PET-OMat-S (machine-learned potential) predicts that trigonal B₂NSb (P3m1) has an energy of formation of 0.77 eV per atom.
PBE+D3(BJ) gives rhombohedral PbSnSb₂ (R3m) an energy of formation of 0.18 eV per atom.
MACE-MPA-0 (machine-learned potential) gives tetragonal GST124 (I4̄m2) an energy of formation of -0.05 eV per atom. In experiments on GeSb2Te4 (layered tetradymite-like, R-3m), the formation enthalpy is -79.14 kJ/mol (298 K, silver-saturated, extrapolated from 455-505 K, EMF of galvanic cells).
rev-vdW-DF2 gives rock salt germanium monoselenide an energy of formation of -0.25 eV per atom. Experiment gives GeSe (Pnma) a formation enthalpy of -50.3 kJ/mol, or -0.26066 eV/atom (298.15 K).